Formula	Space group	Case	Method	Density of states within about 0.4 eV of the Fermi energy [states/eV per atom]
ZrTa4C5	I4/mmm	neutral vacancy on the zirconium sublattice, supercell size: 50 atoms	r²SCAN+SOC	0.271